With r2SCAN+D3(BJ), we obtain for Ga5InP3Sb3 (#156) (-1% biaxial strain in the (11-20) plane) a strain energy of 2.254 meV atom⁻¹ and a ⟨σ_∥⟩ (tension positive) of -1.451 GPa.
Calculations on ordered Rb0.5K0.5O (#15) (+2.25% uniaxial strain along [001], other dimensions held) with DFT-PBEsol yield a strain energy of 1.484 meV atom⁻¹ and a uniaxial stress (tension positive) of 1.044 GPa.
With vdW-DF-C09, we obtain for ordered GaTe0.25Se0.25S0.5 (#8) (-1% biaxial strain in the (100) plane) a strain energy of 1.643 meV atom⁻¹ and a ⟨σ_∥⟩ (tension positive) of -1.045 GPa.
With DFT-PBEsol, we obtain for Mg2Cd2Hg2TeS5 (C2) (-3% uniaxial strain along [010]) a strain energy of 1.543 meV atom⁻¹ and a uniaxial stress (tension positive) of -0.607 GPa.
Calculations on WSe3 (Pm-3m) (+2.4% biaxial strain in the (001) plane, other dimensions held) with DFT-r2SCAN (remark: doubtful) yield a strain energy of 19.24 meV atom⁻¹.
Calculations on BeZn3Te4 (P-43m) (+3% biaxial strain in the (001) plane, other dimensions held) with TM yield a strain energy of 16.24 meV atom⁻¹ and a ⟨σ_∥⟩ (tension positive) of 3.268 GPa.
Calculations on Al3NAs2 (I-4m2) (+1.5% uniaxial strain along [110], other dimensions held) with DFT-PBEsol yield a strain energy of 2.000 meV atom⁻¹ and a uniaxial stress (tension positive) of 2.456 GPa.
Calculations on B-V2O5 (C2/c) (+4.5% biaxial strain in the (010) plane) with DFT-r2SCAN yield a strain energy of 32.56 meV atom⁻¹ and a ⟨σ_∥⟩ (tension positive) of 10.66 GPa.
With MACE-MPA-0 (machine-learned potential), we obtain for ordered Mg0.5Cd0.25Zn0.25O (#166) (+3% uniaxial strain along [0001]) a strain energy of 6.668 meV atom⁻¹ and a uniaxial stress (tension positive) of 6.704 GPa.
Calculations on Mg2CdZn2S5 (I-4m2) (+3% biaxial strain in the (001) plane) with PET-MAD-S 1.6+D3(BJ) (machine-learned potential) yield a strain energy of 7.401 meV atom⁻¹ and a ⟨σ_∥⟩ (tension positive) of 1.772 GPa.
Calculations on tetragonal rutile SnO2 (+1.5% shear strain between [100] and [001]) with vdW-DF-C09 yield a strain energy of 0.735 meV atom⁻¹ and a shear stress σ_s of 1.226 GPa.
With rVV10, we obtain for ordered SnPbSTe0.5Se0.5 (#6) (-1.2% uniaxial strain along [100]) a strain energy of 0.308 meV atom⁻¹ and a uniaxial stress (tension positive) of -0.277 GPa.